First-principles data

| crystal | space group | system | theory | remark | Si–Si distance for the most elongated neighbor pair under 6% biaxial strain [angstrom] | Si–Si distance for the most elongated neighbor pair under 8% biaxial strain [angstrom] | Si–Si distance for the most elongated neighbor pair under 10% biaxial strain [angstrom] | Si–Si distance for the most elongated neighbor pair under 12% biaxial strain [angstrom] | Si–Si distance for the most elongated neighbor pair under 14% biaxial strain [angstrom] | Si–Si distance for the most elongated neighbor pair under 16% biaxial strain [angstrom] |
|---|---|---|---|---|---|---|---|---|---|---|
| CoSi<sub>2</sub> | Fm-3m | cubic fluorite phase, isotropic in-plane tensile strain in (111), stress-free along the normal | r2SCAN | past the first instability in r2SCAN | 2.827 | 2.878 | 2.928 | 2.972 | 3.008 | 3.047 |